Simulation summary

Crystal	Symmetry	Theory	Calculated VBM–CBM gap [eV]	observed
2H-tungsten telluride	-	HSE06	1.24	WTe2 (1T', 6-layer polytype): band gap = 0.06 eV (quantum spin Hall monolayer on bilayer graphene/6H-SiC, scanning tunneling spectroscopy)
Na2HfH6	P-62m	r²SCAN	2.46	-
NaPbP	P63/mmc	r²SCAN	0.00	-
CdSiP2 (cadmium silicon phosphide)	Pna21	an optimally tuned hybrid with spin-orbit coupling	2.40	CdSiP2 (chalcopyrite, I-42d): band gap = 2.2 eV (0 K)
SO2 (sulphur dioxide)	Aea2	DD-r2SCANH	6.46	-
Rb3AgPdO4	Cmcm	HSE06	2.08	-
BaCaSi	Pnma	HSE06	0.66	-
BaHI (barium hydride iodide)	P4/nmm	DD-RSH-CAM with spin-orbit coupling	4.39	-
CuSi2P3	Imm2	HSE06	0.27	-
SrPd2Ag3	Cmmm	r²SCAN	0.00	-
NaLi2Pd4H	I4mm	r²SCAN	0.00	-
LiMgIn4	P4/mmm	GGA-PBE	0.00	-
Li4Tl2BeCl12	P1	r2SCAN+rVV10	2.37	-
ordered CuTe0.5Se0.5	P-4m2	r²SCAN	0.00	-
NaCu3TiSe4	P-43m	r2SCAN+rVV10	1.57	-
Mg3Ga4Se4S5	P-3m1	DD-r2SCANH with spin-orbit coupling	2.90	-